Simulation summary

According to r²SCAN, orthorhombic ZnGaPS [#31] has a shear modulus of 46 GPa and a Young's modulus of 115 GPa.